DFT results

[DFT-PBEsol] MnPtCu₂ in #139, (100)-oriented surface, 5.5 Å thick: work function φ = 4.69 eV
[DFT-r2SCAN] HfAgGe2 in P4/nmm, (100) surface, 3.8 Å film: work function φ = 4.61 eV
[DFT-r2SCAN] Pt₅Al in #123, (101)-oriented surface, 10.8 Å thick: work function φ = 5.25 eV
[DFT-PBEsol] MgMnP in #129, (100)-oriented surface, 7.4 Å thick: work function φ = 4.04 eV